Computed values

HSE06+D3(BJ) gives monoclinic AsPTe3 [Cm, #8] a V/N of 25.6 Å³/atom. GGA-PBEsol gives tetragonal Cd2MgS2Se [I-4m2, #119] an E_f of -0.86 eV/atom. LDA predicts that orthorhombic NiPtCu2 [Pmmm, #47] (remark: doubtful: the average over energy may be far from the value at the Fermi level itself, and can even change the other way) has an electronic DOS in a window of about ±0.2 eV centered on the Fermi energy of 1.299 states/eV per atom. HSE gives cubic CoFeWSi [F-43m, #216] an E_f of 0.03 eV/atom. PBE0+SOC gives rhombohedral In4CdP4Se [R3m, #160] (under +3.6% shear between [1-100] and [11-20]) a theoretical band gap of 1.73 eV. HSE gives tetragonal PbBe2SiP4 [I-4, #82] a theoretical band gap of 0.61 eV. HISS gives NbVW [P-3m1] (+5.4% shear strain between [0001] and [1-100]) (remark: doubtful: it relaxed to a cell whose proportions differ from the given one's by over 8%) an electronic DOS in a window of about ±0.2 eV centered on the Fermi energy of 0.733 states/eV per atom, an E(ε) − E(0) of 10.20 meV per atom and a shear component of the stress tensor of 4.157 GPa. HSE06+D3 gives tetragonal Sr4Cl3FAt4 [I-42m, #121] (remark: without LO-TO splitting) an ω_max(Γ) of 229 cm^-1. r²SCAN gives Li4CaP2 [R-3m] a m_e* of 0.45 m₀. HSE predicts that tetragonal NiPd2Ta [P4/mmm, #123] has an E_f of -0.27 eV/atom. TPSSh predicts that monoclinic Sn2Be2P3Sb [C2, #5] (constrained to the Be2Sn2P3As lattice) has a theoretical band gap of 0.77 eV. r²SCAN gives rock-salt BaSe [Fm-3m] a theoretical band gap of 2.39 eV. Measurements on it find a band gap of 3.7 eV.